Calculated properties

Crystal & Space group & System & Functional & Result \\
\hline
LiAgSe & F$\bar{4}$3m & on the lattice of LiAgS & PBE+D3(BJ) & bulk elastic modulus 94 GPa \\
alpha-Li$_3$N & - & +1% uniaxial strain along [0001] & BLYP & strain energy 0.465 meV per atom; tension-positive uniaxial stress 1.399 GPa \\
Si$_3$C & R3m & -4.5% uniaxial strain along [1-100] & MACE-MPA-0 (machine-learned potential) & atomic volume 14 Å3/atom \\
NbZn3 & Pm-3m & on the lattice of MnZn3 & DFT (PBEsol) & bulk elastic modulus 232 GPa \\
Cu$_2$SnSiO$_4$ & P$\bar{3}$m1 & - & SevenNet-l3i5 (machine-learned potential) & lowest zone-centre optic mode frequency (negative when imaginary) 50.70 1/cm \\
MnO & P4$_2$/mmc & on the lattice of CuO & DFT-LDA & net magnetization 1.5 μB per atom \\
Na$_2$CoGaO$_4$ & P$\bar{3}$m1 & at 10 GPa & DFT (PBE) & atomic volume 10 Å3/atom \\
MnFe$_2$CoNi$_8$ & Pmm2 & -0.8% biaxial strain in the (010) plane & MEAM (force field) & strain energy 1.194 meV per atom; mean in-plane stress σ$_∥$ (positive = tensile) -2.149 GPa \\